Calculated properties

Formula	Space group	Case	Functional	Volume [Å³/atom]
In5Al2P2As5	R3m	-	MACE-MPA-0 (machine-learned potential)	27
W2Sn2S5Te3	No. 156	(0001)-plane biaxial strain: -1%	r²SCAN+D3(BJ)	22
NaCl-type HfC	-	-	PBEsol	12
MgZnF4	No. 65	(001)-plane biaxial strain: -0.75%	PBE+D4	12